r2SCAN gives a (110)-oriented film of AuPtFe₂ (slab thickness of about 8 Å) a DOS near EF (about ±0.2 eV) of 0.645 states/eV per atom, a spin polarization near the Fermi level of -56.38 % and a largest local spin magnetic moment μ_spin of 3.261 Bohr magnetons.
HSE06 gives Sn substituting for Al in Ag7Al in Fm-3m (1 in 4) a DOS near EF (about ±0.4 eV) of 0.204 states/eV per atom.
r2SCAN gives the (100) lithium zinc phosphate surface in I4̄ (11.8-Å-thick slab) an E_vac − E_VBM of 8.0 eV.
HSE06+D3(BJ) gives a 2D sheet of Sn₄TiS₈Se₂ in C2/m (number of layers: 1) a calculated min. direct gap of 1.569 eV.
PBEsol predicts that Na_Zr (7-fold site) in Pb₃InZr₅ in P6₃/mcm (substitution level 1/20) has a DOS near EF (about ±0.4 eV) of 0.714 states/eV per atom.
rVV10 predicts that Cl_S (site 1 of 3) in MoTa₄S₃Se₇ in Cm (substitution level 1/9) has a DOS near EF (about ±0.4 eV) of 0.554 states/eV per atom.
r²SCAN-L gives the (110) ordered Mg₀.₅Zn₀.₅Sc surface in P4mm (11.1-Å-thick slab) a DOS near EF (about ±0.2 eV) of 1.159 states/eV per atom.
PBEsol gives the (111) Cu3Au-type Ni₃Pt surface (4.2-Å-thick slab) a ⟨dNN⟩ of 2.478 Å, a slab thickness between the outermost nuclei of 2.088 Å and a minimum interatomic distance of 2.459 Å.
r2SCAN gives the (010) ordered Cs₀.₄Li₀.₆I surface in C2/m (9.3-Å-thick slab) an electron affinity χ of 1.5 eV.
HSE06 predicts that P_As⁰ (next to 1 Al and 3 Ga) in AlGa₂P₂As in P3m1 (36 atoms/cell) has a calculated largest gap near EF of 2.127 eV and a calculated energy of the lowest unoccupied state relative to the highest occupied state of 2.127 eV.
r2SCAN gives the (100) FeCuSb surface in P4/nmm (5.8-Å-thick slab) a DOS near EF (about ±0.2 eV) of 0.428 states/eV per atom, a spin polarization near the Fermi level of 5.92 % and a largest local spin magnetic moment μ_spin of 2.992 Bohr magnetons.
OFR2 gives Ni_Zr in dizirconium silicide in I4/mcm (substitution level 1/16) a DOS near EF (about ±0.4 eV) of 0.680 states/eV per atom.